{"formula": "orthorhombic MgAu3", "sg": "Cmcm, orthorhombic", "xc": "r²SCAN", "remark": "metallic, and in good metals electrons carry most of the heat", "bulk over shear modulus": 3.73, "longitudinal sound speed [km/s]": 3.41, "transverse sound speed [km/s]": 1.52, "mean sound speed [km/s]": 1.71, "Debye temperature [K]": 197, "minimum lattice thermal conductivity [W/(m K)]": 0.54}